Computed values

LDA run on WSSe (space group P-6m2) finished: volume = 18.2 Å³ per atom